{"compound": "hafnium nickel silicide (HfNi₂Si₂)", "space_group": "I4/mmm", "system": "molybdenum incorporated on the nickel sublattice, 1 out of 10", "method": "HSE06", "ΔE_sub [eV]": 1.96}
{"compound": "In3 S1 Se2", "space_group": "C2/m", "system": "phosphorus incorporated on the sulfur sublattice, 1 out of 6", "method": "LDA", "remark": "doubtful: it includes the strain energy of another functional's geometry", "ΔE_sub [eV]": 1.81}
{"compound": "VIr8Ni2", "space_group": "P-1", "system": "Pd substituting for Ir (site 4 of 4), 1 in 24", "method": "PBEsol", "ΔE_sub [eV]": 0.40}
{"compound": "intermetallic Mg₃Gd", "space_group": "Fm3̄m", "system": "calcium incorporated on the gadolinium sublattice, 1 out of 8", "method": "r2SCAN", "remark": "not the ground state", "ΔE_sub [eV]": 0.00}
{"compound": "Al3 B1 Ga2 N6", "space_group": "R3", "system": "iron incorporated on the gallium sublattice (site 2 of 2), 1 out of 8", "method": "HSE06", "remark": "doubtful: it includes the strain energy of another functional's geometry", "ΔE_sub [eV]": 1.13}
{"compound": "As5 B1 Ga2 In2", "space_group": "Cm", "system": "germanium incorporated on the arsenic sublattice (site 2 of 5), 1 out of 15", "method": "PBEsol", "ΔE_sub [eV]": 0.81}
{"compound": "NaH2S2O4", "space_group": "C2", "system": "As substituting for S (2-fold site), 1 in 8", "method": "WC", "remark": "doubtful: it includes the strain energy of another functional's geometry", "ΔE_sub [eV]": 1.21}
{"compound": "intermetallic Mg₃Ga", "space_group": "R3̄m", "system": "silicon incorporated on the gallium sublattice (site 1 of 2), 1 out of 8", "method": "r2SCAN", "ΔE_sub [eV]": 0.47}